We ran DFT (PBEsol) on the band of the O-H stretch of weakly hydrogen-bonded OH bonded to Si (the lower in wavenumber of 2 such; one mode per cell) at the reacting site before the step O-H* + SiH2I2 → O-SiH2I* + HI on (101) surface of α-cristobalite SiO2 with 4.9 Q³ silanols/nm² (in-plane cell area of 1.6 nm²) (remark: not checked against measurements) and found that its infrared band strength per cell for out-of-plane polarisation is 15 km/mol.